{"formula": "orthorhombic C2SiTa", "sg": "Pmm2, No. 25", "xc": "LDA", "remark": "doubtful", "Fermi velocity averaged over the Fermi surface [10⁵ m/s]": 3.828}
{"formula": "Y2ZnSi", "sg": "P4/mmm", "case": "on the lattice of La2ZnSi", "xc": "HSE", "Fermi velocity averaged over the Fermi surface [10⁵ m/s]": 4.680}
{"formula": "cubic CoMoNbRu", "sg": "F-43m, No. 216", "xc": "GGA-PBEsol", "Fermi velocity averaged over the Fermi surface [10⁵ m/s]": 1.929, "spin polarization around the Fermi energy [%]": -30.78}
{"formula": "L12 Al3U", "case": "uniaxial strain ∥ [001]: +2.25%, transverse dimensions constant", "xc": "r²SCAN", "remark": "not the ground state; doubtful", "Fermi velocity averaged over the Fermi surface [10⁵ m/s]": 4.017}